First-principles data

DD-r²SCAN gives N on the O site neighboring a missing Al atom in rhombohedral AlLaO3 in No. 167 (most stable geometry for each charge state) (remark: rough, as the host's stress is far from linear; the supercell may bias an open shell's anisotropy; not checked against measurements) a lowest principal value of the elastic dipole (positive if it expands the crystal) (charge +1, Fermi level at the valence band top) of 2.4 eV, a middle principal value of the elastic dipole (positive if it expands the crystal) (charge +1, Fermi level at the valence band top) of 4.3 eV and a highest principal value of the elastic dipole (positive if it expands the crystal) (charge +1, Fermi level at the valence band top) of 14.2 eV.

r2SCAN gives B on the Si site neighboring interstitial C in 4H-SiC in No. 186 (most stable geometry for each charge state) (remark: not checked against measurements) a lowest principal value of the elastic dipole (positive if it expands the crystal) (charge -1, Fermi level at the valence band top) of -11.1 eV, a middle principal value of the elastic dipole (positive if it expands the crystal) (charge -1, Fermi level at the valence band top) of -1.1 eV and a highest principal value of the elastic dipole (positive if it expands the crystal) (charge -1, Fermi level at the valence band top) of 21.4 eV.

r2SCAN gives Mg on the Hf site neighboring Ti on the Hf site in ZrHfO4 in No. 7 (ordered alloy, ground-state structure in each charge state) (remark: not checked against measurements) a lowest principal value of the elastic dipole (positive if it expands the crystal) (charge -2, Fermi level at the valence band top) of -4.8 eV, a middle principal value of the elastic dipole (positive if it expands the crystal) (charge -2, Fermi level at the valence band top) of 0.4 eV and a highest principal value of the elastic dipole (positive if it expands the crystal) (charge -2, Fermi level at the valence band top) of 1.1 eV.

DD-r²SCAN predicts that Sc on the Al site neighboring Sc on the Al site in AlN (most stable geometry for each charge state) (remark: not checked against measurements) has a lowest principal value of the elastic dipole (positive if it expands the crystal) (charge -1, Fermi level at the valence band top) of 14.5 eV, a middle principal value of the elastic dipole (positive if it expands the crystal) (charge -1, Fermi level at the valence band top) of 26.5 eV and a highest principal value of the elastic dipole (positive if it expands the crystal) (charge -1, Fermi level at the valence band top) of 29.4 eV.

DD-r²SCAN predicts that Fe on the Ga site neighboring H in an interstitial position in monoclinic Ga2O3 (most stable geometry for each charge state) (remark: the pair may not be bound; the supercell may bias an open shell's anisotropy; not checked against measurements) has a lowest principal value of the elastic dipole (positive if it expands the crystal) (charge +2, Fermi level at the valence band top) of -0.9 eV, a middle principal value of the elastic dipole (positive if it expands the crystal) (charge +2, Fermi level at the valence band top) of 4.2 eV and a highest principal value of the elastic dipole (positive if it expands the crystal) (charge +2, Fermi level at the valence band top) of 5.4 eV.

r2SCAN gives N on the O site neighboring Zr on the In site in bixbyite In2O3 (most stable geometry for each charge state) (remark: not checked against measurements) a lowest principal value of the elastic dipole (positive if it expands the crystal) (charge 0) of 0.6 eV, a middle principal value of the elastic dipole (positive if it expands the crystal) (charge 0) of 0.9 eV and a highest principal value of the elastic dipole (positive if it expands the crystal) (charge 0) of 2.1 eV.

r2SCAN predicts that Sc on Hf's site next to interstitial Cu in monoclinic HfO2 in P21/c (in its lowest form at each charge) (remark: not checked against measurements) has a lowest principal value of the elastic dipole (positive if it expands the crystal) (charge 0) of 2.3 eV, a middle principal value of the elastic dipole (positive if it expands the crystal) (charge 0) of 5.0 eV and a highest principal value of the elastic dipole (positive if it expands the crystal) (charge 0) of 10.8 eV.

r2SCAN predicts that Co on the Y site in cubic Y2O3 (most stable geometry for each charge state) (remark: the supercell may bias an open shell's anisotropy; not checked against measurements) has a lowest principal value of the elastic dipole (positive if it expands the crystal) (charge -2, Fermi level at the valence band top) of -0.3 eV, a middle principal value of the elastic dipole (positive if it expands the crystal) (charge -2, Fermi level at the valence band top) of 2.1 eV and a highest principal value of the elastic dipole (positive if it expands the crystal) (charge -2, Fermi level at the valence band top) of 6.7 eV.